Calculated properties

At the PET-OMAD-S (machine-learned potential) level, Nb2SiC (P6_3/mmc) (biaxially strained by +2% in the (0001) plane, cell otherwise fixed) shows an energy relative to the unstrained cell of 13.82 meV/atom and a mean in-plane stress, positive in tension of 7.787 GPa. At the DFT-HSE06 level, Cu3CS4 (I-42m) (+1% uniaxial strain along [001], other dimensions held) shows an energy relative to the unstrained cell of 0.661 meV/atom and a uniaxial stress, positive in tension of 1.232 GPa. According to PET-OMat-S (machine-learned potential), Ir4Fe11Mn (Pm-3m) (+1.6% biaxial strain parallel to (001)) has an energy relative to the unstrained cell of 4.625 meV/atom and a mean in-plane stress, positive in tension of 3.613 GPa. At the MACE-MPA-0 (machine-learned potential) level, SnGaFe4Os2 (Amm2) (+2.4% biaxial strain parallel to (010)) shows an energy relative to the unstrained cell of 11.93 meV/atom and a mean in-plane stress, positive in tension of 5.718 GPa. According to MACE-MPA-0 (machine-learned potential), AlCo8Nb2Ta (R3m) (-0.5% axial strain in the [0001] direction) has an energy relative to the unstrained cell of 0.200 meV/atom and a uniaxial stress, positive in tension of -1.031 GPa. At the DFT-r2SCAN level, Ba3Sn5 (Cmcm) (+3% biaxial strain in the (001) plane, other dimensions held) shows an energy relative to the unstrained cell of 12.74 meV/atom and a mean in-plane stress, positive in tension of 1.916 GPa. At the MACE-MPA-0 (machine-learned potential) level, Zr2Ti2O (P4/mmm) (-1.6% biaxial strain parallel to (110)) shows an energy relative to the unstrained cell of 6.430 meV/atom and a mean in-plane stress, positive in tension of -3.914 GPa. At the DFT-r2SCAN level, AlMg2NaSeS3 (Cm) (-2% biaxial strain parallel to (010)) shows an energy relative to the unstrained cell of 2.830 meV/atom and a mean in-plane stress, positive in tension of -0.945 GPa. According to MACE-MPA-0 (machine-learned potential), Ti6C3S2 (C2/m) (+1% biaxial strain parallel to (100)) has an energy relative to the unstrained cell of 2.056 meV/atom and a mean in-plane stress, positive in tension of 2.489 GPa. According to SevenNet-l3i5 (machine-learned potential), zinc metasilicate (R32) (-1.5% biaxial strain parallel to (0001)) has an energy relative to the unstrained cell of 5.859 meV/atom and a mean in-plane stress, positive in tension of -6.879 GPa. According to DFT-r2SCAN, LuCaNaH6 (P-6) (-0.8% biaxial strain parallel to (11-20)) has an energy relative to the unstrained cell of 0.711 meV/atom and a mean in-plane stress, positive in tension of -1.033 GPa. At the PET-OMAD-S (machine-learned potential) level, CdPbSe2 (P6_3mc) (-3% axial strain in the [11-20] direction) shows an energy relative to the unstrained cell of 2.523 meV/atom and a uniaxial stress, positive in tension of -0.930 GPa. At the PET-OMat-S (machine-learned potential) level, Zn6Zr3HfSc2 (I4mm) (+1% biaxial strain parallel to (001)) shows an energy relative to the unstrained cell of 0.837 meV/atom and a mean in-plane stress, positive in tension of 0.737 GPa. At the EAM (force field) level, NiPtFe4 (P6/mmm) (+2% biaxial strain parallel to (0001)) shows an energy relative to the unstrained cell of 11.59 meV/atom and a mean in-plane stress, positive in tension of 7.622 GPa. At the SevenNet-l3i5 (machine-learned potential) level, gamma′-tetracobalt nitride (+1% axial strain in the [001] direction) shows an energy relative to the unstrained cell of 0.414 meV/atom and a uniaxial stress, positive in tension of 1.284 GPa. According to PET-MAD-S 1.6 (machine-learned potential), Pd3PtGe4 (Pm) ([100], [010] shear strain component = +2.25%) has an energy relative to the unstrained cell of 1.611 meV/atom and a shear stress of 1.426 GPa.